First-principles data

DFT (PBEsol) gives an oxygen substitutional on nitrogen in θ-tantalum(III) nitride (No. 187) (doped with 25% oxygen) an a-axis lattice constant of 2.918 angstrom, a lattice constant c of 2.911 angstrom, a mean distance between the dopant and its 6 nearest neighbours of 2.240 angstrom and a per-atom volume change ΔV/V0 of 0.741 %. DFT (PBEsol) gives TaWN2 (P3m1) an a-axis lattice constant of 3.029 angstrom, a lattice constant c of 6.145 angstrom, a ρ_calc of 13.36 g/cm³, a ⟨dNN⟩ of 1.960 angstrom and a shortest interatomic distance of 1.947 angstrom. DFT (PBE) predicts that intermetallic FePtNi (No. 8) has an a-axis lattice constant of 13.49 angstrom, a b-axis length of 2.687 angstrom and a lattice constant c of 4.534 angstrom. DFT (PBEsol) gives Ga3AlN3P (No. 156) an a-axis lattice constant of 3.308 angstrom and a lattice constant c of 10.99 angstrom. rev-vdW-DF2 predicts that a titanium substitutional on antimony (site 1 of 2) in trigonal GST147 (doped with 25% titanium) has an a-axis lattice constant of 4.206 angstrom, a lattice constant c of 23.77 angstrom, a mean distance between the dopant and its 6 nearest neighbours of 2.876 angstrom and a per-atom volume change ΔV/V0 of -4.023 %. PBE+D3(BJ) gives an arsenic substitutional on sulfur (next to 3 Ta) in TaMoS2Se2 (No. 156) (1/8 substitution) an a-axis lattice constant of 3.291 angstrom, a lattice constant c of 12.35 angstrom, a mean distance between the dopant and its 3 nearest neighbours of 2.578 angstrom and a per-atom volume change ΔV/V0 of 0.334 %. DFT (r2SCAN) predicts that a tin substitutional on antimony in Zr3Ni3Sb4 (zirconium nickel antimonide) (No. 220) (doped with 12.5% tin) has an a-axis lattice constant of 9.104 angstrom, a mean distance between the dopant and its 3 nearest neighbours of 2.532 angstrom and a per-atom volume change ΔV/V0 of 0.322 %. DFT (PBEsol) gives Ni substituting for Co in Fe3Co (R-3m) (20% Ni) an a-axis lattice constant of 7.911 angstrom, a lattice constant c of 2.429 angstrom, a mean distance between the dopant and its 8 nearest neighbours of 2.439 angstrom and a per-atom volume change ΔV/V0 of -0.028 %.